- amorphous InGaZnO4, In atom (bonded to 5 O; 3.45 Å from the defect) at an O vacancy (charge 0; the missing O was bonded to 1 In, 1 Ga and 1 Zn; nearest metals In at 1.6 Å, Ga at 1.6 Å, Zn at 2.7 Å, Zn at 3.1 Å and Ga at 3.4 Å): LAK on r²SCAN geometries (remark: such values missed their lab check, which had only other elements; a learned potential made the glass) ¹¹⁵In nuclear quadrupole coupling constant (C_Q) 116 MHz